transition state of the gas-phase ligand exchange Zn(CH3)2 + SiH3N(CH3)2 → Zn(N(CH3)2)(CH3) + SiH3CH3, singlet path | ωB97X-D3(BJ) | length of the Zn-C bond being cleaved 2.19 Å | Mayer bond order (MBO) of the Zn–C bond being broken 0.46 | length of the Si-N bond being cleaved 1.89 Å | Mayer bond order (MBO) of the Si–N bond being broken 0.69 | forming Zn–N bond length 2.02 Å | Zn–N Mayer bond order (forming bond) 0.44
gaseous ZnMePh, name: methyl(phenyl)zinc | ωB97X-D3(BJ) | central atom–ligand distance d(Zn–C) 1.939 Å | bond angle ∠(C–Zn–C) 180 °